Computed values

orthorhombic dichromium boride, (0 1 0)-oriented surface, slab thickness = 3.6 Å; HSE06 (remark: doubtful: it includes the strain energy of another functional's geometry); surface energy σ 3.59 J/m2
Mn5Ir in P-62m, (10-10)-oriented surface, slab thickness = 15.1 Å; OFR2 (remark: doubtful: it includes the strain energy of another functional's geometry); surface energy σ 3.32 J/m2
Ti2Se3 in R-3c, (11-20)-oriented surface, slab thickness = 12.5 Å; HSE06 (remark: doubtful: it includes the strain energy of another functional's geometry); surface energy σ 0.75 J/m2
Ca2Pd2Bi in P4/mbm, (1 0 0)-oriented surface, slab thickness = 3.9 Å; HSE06 (remark: doubtful: it includes the strain energy of another functional's geometry); surface energy σ 0.82 J/m2
Hf2CN in P4/nmm, (1 0 0)-oriented surface, slab thickness = 8.0 Å; r2SCAN+SOC (remark: doubtful: it includes the strain energy of another functional's geometry); surface energy σ 3.47 J/m2
RuPt in P-6m2, (11-20)-oriented surface, slab thickness = 6.9 Å; LDA (remark: doubtful: it includes the strain energy of another functional's geometry); surface energy σ 2.83 J/m2
cesium nickel tribromide in P63/mmc, (11-20)-oriented surface, slab thickness = 7.4 Å; LDA (remark: doubtful: it includes the strain energy of another functional's geometry); surface energy σ 0.21 J/m2
ScTiP in P4/nmm, (1 0 0)-oriented surface, slab thickness = 13.0 Å; HSEsol (remark: doubtful: it includes the strain energy of another functional's geometry); surface energy σ 2.04 J/m2
PdNi5 in P-3m1, (10-10) surface, 4.4 Å film; HSE06 (remark: doubtful: it includes the strain energy of another functional's geometry); surface energy σ 1.66 J/m2
Ru2IrSi3 in P4/mmm, (110) surface, 6.3 Å film; TM (remark: doubtful: it includes the strain energy of another functional's geometry); surface energy σ 1.66 J/m2
ScV4Ru5 in P4/mmm, (1 0 1)-oriented surface, slab thickness = 11.8 Å; PBEsol; surface energy σ 2.81 J/m2
CoAsS in Pca21, (010) surface, 5.5 Å film; HSE06; surface energy σ 1.35 J/m2
ZrTiGe2O8 in Cmm2, (100) surface, 9.6 Å film; LDA (remark: doubtful: it includes the strain energy of another functional's geometry); surface energy σ 1.24 J/m2
barium cobaltate in Cmcm, (1 0 0)-oriented surface, slab thickness = 5.7 Å; vdW-DF-C09 (remark: doubtful: it includes the strain energy of another functional's geometry); surface energy σ 0.84 J/m2
Mg3Y3Pt2Al in P-62m, (10-10) surface, 12.9 Å film; PBEsol; surface energy σ 1.28 J/m2
RuPtO4 in P21/c, (0 1 0)-oriented surface, slab thickness = 9.0 Å; PBEsol; surface energy σ 1.60 J/m2
MgCo3Al2 in P4/mmm, (1 1 0)-oriented surface, slab thickness = 6.1 Å; r2SCAN (remark: doubtful: it includes the strain energy of another functional's geometry); surface energy σ 1.99 J/m2
Ca2PtO4 in Pbam, (1 0 0)-oriented surface, slab thickness = 14.3 Å; optB86b-vdW (remark: doubtful: it includes the strain energy of another functional's geometry); surface energy σ 2.10 J/m2
WPt5 in R32, (10-10) surface, 5.5 Å film; PBEsol; surface energy σ 2.48 J/m2
Zr2GaC in R3m, (11-20)-oriented surface, slab thickness = 8.2 Å; HISS (remark: doubtful: it includes the strain energy of another functional's geometry); surface energy σ 2.12 J/m2
In2BiTe in Cmcm, (1 1 0)-oriented surface, slab thickness = 9.1 Å; r2SCAN+SOC (remark: doubtful: it includes the strain energy of another functional's geometry); surface energy σ 0.23 J/m2
CoPdNi in C2/m, (1 0 0)-oriented surface, slab thickness = 10.6 Å; r2SCAN; surface energy σ 1.90 J/m2
DyNiIn2 in Cmcm, (001) surface, 3.7 Å film; HSE06 (remark: doubtful: it includes the strain energy of another functional's geometry); surface energy σ 1.37 J/m2
Sr2Ni2Sn2N in C2/m, (010) surface, 4.2 Å film; r2SCAN+rVV10; surface energy σ 1.14 J/m2